DFT results

compound	case	method	remark	result
AlN(10-10), with one F on each top Al and one H on each top N	surface F atom (bonded to Al, and to Hf of the adsorbate; accepting an H bond from N; level with the adsorbate-free surface's top heavy atom; one of 2 alike) beside intact adsorbed Hf(NMe2)4, 1.08 nm⁻² coverage	r2SCAN on r2SCAN+rVV10 geometries	-	Bader effective charge of fluorine in the ground state -0.87 e; atoms-in-molecules (AIM) charge on F with the core vacancy present and its charge counted -0.08 e; difference between the highest and lowest initial-state F 1s shifts of like atoms 0.12 eV
bare monoclinic-phase HfO2 (001) substrate	F atom (in F4Mo; bonded to Mo, and to Hf of the surface) of reacted MoF6 (split into F4Mo (on Hf and O) and 2 × F (on Hf)), 0.95 nm⁻² coverage	r2SCAN on r2SCAN+rVV10 geometries	the surface is metastable, as it has a lower form; other products may be lower	Bader effective charge of fluorine in the ground state -0.67 e; atoms-in-molecules (AIM) charge on F with the core vacancy present and its charge counted 0.01 e; Bader electrons gained by the adsorbate upon core-hole creation (overestimates the charge transfer) 0.32